Simulation summary

With r2SCAN meta-GGA, we obtain for the 193Ir Mössbauer spectrum of tetragonal Ir4EuB4 (space group P42/n, #86) an electric quadrupole splitting at the iridium nucleus of -1.92 mm/s, an EFG V_zz (Ir) of -11.2 ×10²¹ V/m² and an Ir quadrupolar asymmetry parameter η_Q of 0.83.
With r²SCAN+rVV10, we obtain for the 197Au Mössbauer spectrum of monoclinic AuNaCl6 (space group C2/m, #12) an electric quadrupole splitting at the gold nucleus of 0.24 mm/s, an EFG V_zz (Au) of 2.22 ×10²¹ V/m² and an Au quadrupolar asymmetry parameter η_Q of 0.32.
With r2SCAN meta-GGA, we obtain for the 197Au Mössbauer spectrum of rhombohedral Au2MgSr (space group R-3m, #166) an electric quadrupole splitting at the gold nucleus of 1.94 mm/s, an EFG V_zz (Au) of 18.3 ×10²¹ V/m² and an Au quadrupolar asymmetry parameter η_Q of 0.00.
With r2SCAN meta-GGA, we obtain for the 197Au Mössbauer spectrum of tetragonal Au2CuMg (space group P4/mmm, #123) an electric quadrupole splitting at the gold nucleus of -1.13 mm/s, an EFG V_zz (Au) of -10.3 ×10²¹ V/m² and an Au quadrupolar asymmetry parameter η_Q of 0.46.
With r2SCAN meta-GGA, we obtain for the 197Au Mössbauer spectrum of PtAu2 (space group P-3m1) an electric quadrupole splitting at the gold nucleus of -0.24 mm/s, an EFG V_zz (Au) of -2.28 ×10²¹ V/m² and an Au quadrupolar asymmetry parameter η_Q of 0.00.
With r2SCAN meta-GGA, we obtain for the 197Au Mössbauer spectrum of Pd2PtAu2 (space group R-3m) an electric quadrupole splitting at the gold nucleus of 0.32 mm/s, an EFG V_zz (Au) of 3.04 ×10²¹ V/m² and an Au quadrupolar asymmetry parameter η_Q of 0.00.
Calculations on the 197Au Mössbauer spectrum of tetragonal AuCr4V5 (space group P4/mmm, #123) with r2SCAN meta-GGA yield an electric quadrupole splitting at the gold nucleus of -1.54 mm/s, an EFG V_zz (Au) of -14.5 ×10²¹ V/m² and an Au quadrupolar asymmetry parameter η_Q of 0.00.
With r2SCAN meta-GGA, we obtain for the 197Au Mössbauer spectrum of GdAu2Si2 (space group I4/mmm) an electric quadrupole splitting at the gold nucleus of -1.32 mm/s, an EFG V_zz (Au) of -12.5 ×10²¹ V/m² and an Au quadrupolar asymmetry parameter η_Q of 0.01.
Calculations on the 197Au Mössbauer spectrum of hexagonal AuCN (gold(I) cyanide) (space group P6mm, #183) with r²SCAN+rVV10 yield an electric quadrupole splitting at the gold nucleus of -7.06 mm/s, an EFG V_zz (Au) of -66.6 ×10²¹ V/m² and an Au quadrupolar asymmetry parameter η_Q of 0.00.
With r2SCAN meta-GGA, we obtain for the 193Ir Mössbauer spectrum of ZrIrCu (space group Cmcm) an electric quadrupole splitting at the iridium nucleus of -1.50 mm/s, an EFG V_zz (Ir) of -9.73 ×10²¹ V/m² and an Ir quadrupolar asymmetry parameter η_Q of 0.08.
Calculations on the 197Au Mössbauer spectrum of Ti4AuC2 (space group Cmcm) with r2SCAN meta-GGA yield an electric quadrupole splitting at the gold nucleus of 2.88 mm/s, an EFG V_zz (Au) of 25.7 ×10²¹ V/m² and an Au quadrupolar asymmetry parameter η_Q of 0.57.
Calculations on the 193Ir Mössbauer spectrum of LaIrZnGe2 (space group I-4m2) with r2SCAN meta-GGA yield an electric quadrupole splitting at the iridium nucleus of -1.21 mm/s, an EFG V_zz (Ir) of -7.84 ×10²¹ V/m² and an Ir quadrupolar asymmetry parameter η_Q of 0.00.
With r2SCAN meta-GGA, we obtain for the 193Ir Mössbauer spectrum of tetragonal IrRu2HfB (space group P4/mmm, #123) an electric quadrupole splitting at the iridium nucleus of -2.51 mm/s, an EFG V_zz (Ir) of -16.3 ×10²¹ V/m² and an Ir quadrupolar asymmetry parameter η_Q of 0.00.
Calculations on the 197Au Mössbauer spectrum of tetragonal AuNiMn2N (space group P4/mmm, #123) with r2SCAN meta-GGA yield an electric quadrupole splitting at the gold nucleus of -0.72 mm/s, an EFG V_zz (Au) of -6.83 ×10²¹ V/m² and an Au quadrupolar asymmetry parameter η_Q of 0.00.
Calculations on the 197Au Mössbauer spectrum of YAuS2 (space group P63/mmc) with r²SCAN+rVV10 yield an electric quadrupole splitting at the gold nucleus of -5.14 mm/s, an EFG V_zz (Au) of -48.5 ×10²¹ V/m² and an Au quadrupolar asymmetry parameter η_Q of 0.00.
Calculations on the 193Ir Mössbauer spectrum of cubic Ir4InSe8 (space group F-43m, #216) with r2SCAN meta-GGA yield an electric quadrupole splitting at the iridium nucleus of -1.43 mm/s, an EFG V_zz (Ir) of -9.27 ×10²¹ V/m² and an Ir quadrupolar asymmetry parameter η_Q of 0.00.